First-principles data

With harmonic transition-state theory on optB88-vdW//rev-vdW-DF2, we obtain for the decomposition (CH3)2NNH2* → N(CH3)2* + NH2* at 1.9 (Cp) nm⁻² precoverage on Ru(0001) (simulation cell of 1.59 nm² in the surface plane) (remark: the same calculation in rev-vdW-DF2 missed its lab check on clean surfaces' barriers; any barrier to entering the layer is left out; may be too fast, as any rise to the separated fragments isn't counted) a log10 of the reactive sticking coefficient at 300 °C, neglecting site blocking by the layer of 0.0. Calculations on the reaction MoCp2Cl2* → Mo(cyclo[CCHCHCHCH])CpCl2* + H* on Mo(110) precovered with 11.4 O per nm² (simulation cell of 1.75 nm² in the surface plane) with harmonic transition-state theory on optB88-vdW//rev-vdW-DF2 (remark: the same calculation in rev-vdW-DF2 missed its lab check on clean surfaces' barriers; the layer has a lower arrangement that the search missed; the layer rearranges into a higher form than its reference, and a lower one may exist; any barrier to entering the layer is left out; may be too fast, as any rise to the separated fragments isn't counted) yield a log10 of the reactive sticking coefficient at 300 °C, neglecting site blocking by the layer of 0.0.